{"formula": "Ge4 Nb1 Ti3 Zr4", "sg": "I-42m, #121", "xc": "r²SCAN", "formation energy from the elements [eV per atom]": -0.8}
{"formula": "InTaO4", "sg": "P21/c", "xc": "HSE06", "formation energy from the elements [eV per atom]": -2.4}
{"formula": "Ge2 N1 Y4", "sg": "I4/mmm, #139", "xc": "r²SCAN", "formation energy from the elements [eV per atom]": -1.2}
{"formula": "La1 P1 Pd5", "sg": "P4/mmm, #123", "xc": "PBEsol", "formation energy from the elements [eV per atom]": -0.7}